Computed values

| crystal | method | remark | result |
|---|---|---|---|
| Σ15 (5-12)[11-2] symmetric tilt grain boundary in fcc Ag | PBEsol + Landauer transport | the same calculation in r2SCAN missed its lab check | specific resistance 0.132 fΩ m²; mean electron reflection probability 10.4 %; Landauer conductance per area 0.7859 ×10¹⁵ S/m² |
| the Σ3 (110)/(114)[1-10] asymmetric tilt grain boundary in rock-salt TiC | PBEsol + Landauer transport | the same calculation in r2SCAN missed its lab check on pure metals' clean boundaries; may depend on the cell's size | specific resistance 16.5 fΩ m²; mean electron reflection probability (incident from the (110) grain) 84.1 %; mean electron reflection probability (incident from the (114) grain) 83.8 %; Landauer conductance per area 0.05088 ×10¹⁵ S/m² |